{"compound": "Mo3Al", "space_group": "Pm-3n", "system": "He at an interstitial site, lowest-energy site, He coordinated by 3 Mo and 2 Al", "method": "r²SCAN", "shortest He-Mo distance [Å]": 1.90, "shortest He-Al distance [Å]": 2.27, "distance of He from the nearest ideal Mo site [Å]": 1.75}
{"compound": "Ir", "space_group": "Fm-3m", "system": "Pd randomly substituted for Ir, concentration of 12.0 per 100 host sites", "method": "PBEsol", "root-mean-square displacement of the atoms from their lattice sites [Å]": 0.02, "largest principal strain against the perfect crystal at equal volume (in any cell, uncertain by up to 2 points) [%]": 0.1}
{"compound": "wurtzite GaN", "space_group": "P63mc", "system": "Ca on Ga's site next to interstitial H, charge +1, spin 1/2, about C1 symmetry, nucleus: Ga with 4 N at 1.93 to 1.95 Å, 4.69 Å from the atom with the most spin", "method": "r²SCAN on HSE06 geometries", "net spin on the atom (in its Voronoi cell) [electrons]": 0.002}
{"compound": "amorphous 2:1:2 indium-gallium-zinc oxide", "system": "O atom (bonded to 3 In and 1 Zn; 3.26 Å from the defect) at an O vacancy (charge +2; the missing O was bonded to 2 In, 1 Ga and 1 Zn; nearest metals Zn at 2.0 Å, Ga at 2.5 Å, In at 2.6 Å, In at 2.7 Å and Ga at 2.8 Å)", "method": "LAK on r²SCAN geometries", "remark": "such values missed their lab check; a learned potential made the glass", "quadrupole coupling C_Q of ¹⁷O [MHz]": -2.68}
{"compound": "hydroxyl-terminated hexagonal La2O3(0001) with a surface OH density of 10.0 nm⁻²", "system": "band of the Mo-O stretch of O bonded to three La and Mo (mixed with the symmetric La-O stretch of O bonded to three La and Mo; one mode per cell) at the reacting site after the step O-H* + MoO2Cl2 → O-MoO2Cl* + HCl, cell area 1.2 nm²", "method": "rev-vdW-DF2", "remark": "one of several forms of this termination; the product may have lower forms", "mean length of the stretching bonds [Å]": 1.838}
{"compound": "reaction Ni(CH2CHCH2)Cp(g) + 8 NH3(g) → Ni(s) + 8 HCN(g) + 13 H2(g)", "method": "CCSD(T) with measured sublimation enthalpies", "reaction enthalpy at 298 K [eV]": 12.62}
{"compound": "elementary step SiH3CH3* → H* + SiH2CH3* on an Si-terminated MnP-type RhSi(011) slab (lattice setting b < a < c) carrying 12.6 preadsorbed Si per nm²", "system": "surface cell area 1.58 nm²", "method": "harmonic transition-state theory on rev-vdW-DF2", "remark": "this method missed its lab check on clean surfaces' barriers; the search may have missed a lower arrangement of the layer", "log10 of the forward rate constant in s⁻¹ (200 °C)": 6.2, "log10 of the forward rate constant in s⁻¹ (300 °C)": 7.2, "log10 of the forward rate constant in s⁻¹ (400 °C)": 7.8, "log10 of the backward rate constant in s⁻¹ (300 °C, per site at unit coverages)": 1.4, "log10 of the reaction probability per collision from the gas (300 °C)": -4.9}
{"compound": "pristine TiN (100) facet", "system": "C atom (in C2H5; bonded to 3 H and C) of the adsorbed product of the step AlEt3 → AlEt2* + Et*, adsorbate coverage of 0.86 per nm²", "method": "RPBE ΔSCF on r²SCAN+rVV10 geometries", "remark": "not checked against measurements; the product may have lower forms", "core-level C 1s binding-energy shift (relative to C bonded to 3 H and C in gaseous AlEt3, after adding the adsorbate-free surface's work function) [eV]": -2.67}